First-principles data

compound & space group & theory & calculated E$_{g}$^dir − E$_{g}$ (TASK) [eV] \\
\hline
alpha-strontium orthophosphate & - & TASK & 0.00 \\
Ga$_{4}$SnSb$_{2}$Te & I-42m, #121 & TASK & 0.00 \\
LiCuGa$_{2}$S$_{4}$ & I-4, #82 & TASK & 0.00 \\
Ca$_{2}$Ge$_{3}$O$_{8}$ & C2/m, #12 & TASK & 0.35 \\
zincblende magnesium selenide & - & TASK & 0.00 \\
Ca$_{2}$GaPN$_{4}$ & Pmn2$_{1}$, #31 & TASK & 0.00 \\
TiGeO$_{4}$ & Cmmm, #65 & TASK & 0.00 \\
beta-yttrium trifluoride & - & TASK & 0.00 \\
Sn3O4 & P21/c & TASK & 0.07 \\
orthorhombic lithium aluminum selenide & Pna21 & TASK & 0.09 \\
wurtzite-derived Zn$_{2}$PN$_{3}$ & - & TASK & 0.72 \\
MgBeSn$_{2}$P$_{4}$ & I-4, #82 & TASK & 0.12 \\